First-principles data

1. Co3Pt5 (P4/mmm), Pd substituting for Pt (site 3 of 3), 5% Pd: DFT (PBEsol) N(E) within ~0.4 eV of E_F 1.089 states/eV per atom, spin polarization P close to the Fermi level -46.08 %, net spin magnetisation per cell 29.82 Bohr magnetons, maximum local spin moment 1.978 Bohr magnetons
2. CdBe2S3 (Cc, monoclinic): DFT (r2SCAN) m_e* 0.43 m_0
3. Lu2SbPO8 (P-42m, tetragonal): MACE-MPA-0 (machine-learned potential) average volume per atom 11.6 Å³ per atom
4. Ga5AlN5P (Cm), neutral N vacancy (site 3 of 5), 36-atom cell: DFT (PBEsol) N(E) within ~0.4 eV of E_F 0.091 states/eV per atom
5. Nb3Te2 (I4/mmm, tetragonal): DFT (LDA) N(E) within ~0.4 eV of E_F 0.570 states/eV per atom
6. (010)-oriented double perovskite Sr2LuBiO6 surface, d_slab = 11.9 Å: hybrid DFT (HSE06) calculated E_g (direct) 2.502 eV
7. Cu5SbAs2Se8 (P1), far pair: hybrid DFT (HSE06) N(E) within ~0.4 eV of E_F 0.330 states/eV per atom
8. Ba2SrS3 (P-3m1): DFT (PBEsol) calculated widest DOS gap near the Fermi level E_F 2.060 eV, calculated energy gap between occupied and unoccupied states 2.060 eV
9. InAlGa2As2Sb2 (Cm): DFT (r2SCAN) enthalpy of formation -0.31 eV per atom
10. Sr2Pt3Al4Ge (P-4m2, tetragonal): DFT (r2SCAN) N(E) within ~0.4 eV of E_F 0.459 states/eV per atom
11. K2SBrCl5 (I4mm, tetragonal): MS0 enthalpy of formation -0.99 eV per atom
12. CrB-type YSi (Cmcm), As substituting for Si, 1 in 16: DFT (r2SCAN) N(E) within ~0.4 eV of E_F 0.480 states/eV per atom
13. Zn4AsP7 (P1, triclinic): hybrid DFT (HSE06) reciprocal of the direction-averaged inverse hole effective mass 0.445 m_0, median optical transition energy 5.309 eV
14. PtCu2 (P-3m1, trigonal): DFT (r2SCAN) enthalpy of formation -0.10 eV per atom
15. (101)-oriented CaZr4Zn5 surface (P4/mmm, tetragonal), d_slab = 13.2 Å: hybrid DFT (HSE06) E_vac − E_F 3.63 eV
16. WHfTe2S2 (Cm, monoclinic): BEEF-vdW (remark: doubtful: the cell and its end members may not have kept one structure) E_mix (ref. WHfTe4 and WHfS4, both Cm) -8.093 meV/atom
17. Y3AgZn2 (P4/mmm), (101) surface, 13.4 Å film: DFT (LDA) N(E) within ~0.2 eV of E_F 1.005 states/eV per atom
18. (110)-oriented V2Cr2GaSe8 surface (Imm2, orthorhombic), d_slab = 5.0 Å: DFT (PBEsol) surface formation energy 0.37 J m-2
19. In2S5 (Cc, monoclinic): AM05 calculated widest DOS gap near the Fermi level E_F 1.014 eV, calculated energy gap between occupied and unoccupied states 1.014 eV
20. BaAu2GaAl (I-4m2), (100) surface, 8.9 Å film: DFT (r2SCAN) mean nearest-neighbour distance 2.751 Å, z_max − z_min of the slab's atomic positions 6.627 Å, minimum nearest-neighbour distance 2.563 Å
21. (110)-oriented Hg2SeTe surface (Pmn21, orthorhombic), d_slab = 12.0 Å: hybrid DFT (HSE06) (remark: doubtful: the cells may differ in a second way, such as a distortion that only some of them made, so their differences needn't come from the stated change) calculated E_g (direct) 1.781 eV
22. Ca4SnP (P4/mmm, tetragonal): hybrid DFT (HSE06) N(E) within ~0.2 eV of E_F 0.353 states/eV per atom
23. Ta2AgCuAl2 (Pm, monoclinic), W_Ta (next to 2 Ag, 7 Al, 3 Cu and 4 Ta), site fraction 1/12: DFT (r2SCAN) (remark: doubtful: the average over energy may be far from the value at the Fermi level itself, and can even change the other way) N(E) within ~0.4 eV of E_F 0.517 states/eV per atom
24. (110)-oriented Ti3Ru2Cu surface (P4/mmm, tetragonal), d_slab = 8.6 Å: vdW-DF3-opt2 E_vac − E_F 4.62 eV